First-principles data

| formula | system | method | remark | result |
|---|---|---|---|---|
| Cl-covered Si(110) | reaction GeCl2(g) + Cl* → GeCl3* (insertion in a surface bond) at a surface Si atom, 1.25 nm² cell | transition-state theory on RPBE//r²SCAN+rVV10 | not checked against measurements; includes the strain of a crowded layer | log10 of the rate in s⁻¹ per unoccupied site for gas-phase reactant at 1 Torr crossing the barrier at 400 °C -18.4; log10 of the rate in s⁻¹ per unoccupied site for gas-phase reactant at 1 Torr crossing the barrier at 600 °C -13.9; log10 of the rate in s⁻¹ per unoccupied site for gas-phase reactant at 1 Torr crossing the barrier at 800 °C -11.0; log10 of the rate in s⁻¹ per unoccupied site for gas-phase reactant at 1 Torr crossing the barrier at 1000 °C -9.0 |
| amorphous SiO₂ with a surface OH concentration of 4.1 per nm² | reaction O-H* + AlCl3 → O-AlCl2* + HCl (first ligand exchange), surface cell area 1.45 nm² | transition-state theory on ωB97M-V//r²SCAN+rVV10 | r2SCAN+rVV10 missed its lab check on barriers; a lower path may exist; one patch of a glass that a learned potential made; the products lie above the transition state | log10 of the rate coefficient in s⁻¹ for crossing the barrier out of the adsorbed state at 100 °C 2.8; log10 of the rate coefficient in s⁻¹ for crossing the barrier out of the adsorbed state at 200 °C 4.7; log10 of the rate coefficient in s⁻¹ for crossing the barrier out of the adsorbed state at 300 °C 5.9; log10 of the rate coefficient in s⁻¹ for crossing the barrier out of the adsorbed state at 400 °C 6.8 |